First-principles data

DFT-r2SCAN predicts that tetragonal Al<sub>2</sub>CuAsSe<sub>2</sub> (space group I-4m2) has a mean Bader charge (Cu) of 0.41 e, a mean Bader charge (Al) of 2.15 e, a mean Bader charge (As) of -2.10 e and a mean Bader charge (Se) of -1.30 e.

DFT-r2SCAN predicts that TaNb14Rh (space group Cmmm) has a mean Bader charge (Ta) of -0.10 e, a mean Bader charge (Nb) of 0.11 e and a mean Bader charge (Rh) of -1.48 e.

DFT-r2SCAN gives tetragonal AgTl<sub>2</sub>F<sub>6</sub> (space group P4<sub>2</sub>/mnm) a mean Bader charge (Tl) of 1.68 e, a mean Bader charge (Ag) of 0.84 e and a mean Bader charge (F) of -0.70 e.

r²SCAN+rVV10 gives triclinic C<sub>16</sub>H<sub>20</sub>NiO<sub>10</sub> (space group P-1) a mean Bader charge (Ni) of 1.37 e, a mean Bader charge (H) of 0.29 e, a mean Bader charge (C) of 0.33 e and a mean Bader charge (O) of -1.24 e.

DFT-r2SCAN gives monoclinic Au<sub>3</sub>Sc<sub>4</sub>Y<sub>2</sub>C<sub>3</sub> (space group C2/c) a mean Bader charge (Y) of 1.80 e, a mean Bader charge (Sc) of 1.66 e, a mean Bader charge (Au) of -1.19 e and a mean Bader charge (C) of -2.23 e.

DFT-r2SCAN predicts that SrIrGe2 (space group Cmcm) has a mean Bader charge (Sr) of 1.40 e, a mean Bader charge (Ir) of -1.20 e and a mean Bader charge (Ge) of -0.10 e.

DFT-r2SCAN predicts that hexagonal ZnNb<sub>4</sub>C<sub>2</sub>As (space group P-6m2) has a mean Bader charge (Nb) of 1.38 e, a mean Bader charge (Zn) of -0.66 e, a mean Bader charge (C) of -1.88 e and a mean Bader charge (As) of -1.11 e.

DFT-r2SCAN predicts that orthorhombic NaTiO<sub>5</sub>P (space group Pna2<sub>1</sub>) has a mean Bader charge (Na) of 0.92 e, a mean Bader charge (Ti) of 2.39 e, a mean Bader charge (P) of 3.89 e and a mean Bader charge (O) of -1.44 e.